When InGaS2 (P63mc, hexagonal) is calculated with GW (G0W0 from PBE), the calculated Eg^dir is 1.910 eV.
We ran r2SCAN meta-GGA on La4HfTi3O14 (R-3m, rhombohedral) (-3.6% biaxial strain in the (0001) plane, other dimensions held) and found that its calculated Eg^dir is 3.667 eV.
When SnSiGe2 (Pm) is calculated with DFT-LDA (remark: doubtful: the gap is so narrow that the bands may be crossed or inverted), the calculated Eg^dir is 0.127 eV.
When In2Al3Sb2As3 (R3m, rhombohedral) (at 2 GPa) is calculated with HSE06 hybrid DFT, the calculated Eg^dir is 0.389 eV.